Calculated properties

We ran DFT (PBEsol) on asymmetric CSL grain boundary in bcc W (Σ = 27, 35.4°, (1 $\bar{4}$ 1)/($\bar{1}$1 $\bar{4}$ 5)) with an C interstitial (site no. 70 of 77 in order of increasing energy from a machine-learning potential, 0.78 solutes per nm²) (remark: not checked against measurements) and found that its segregation energy from its most stable site in bulk W (negative if bound) is -0.22 eV.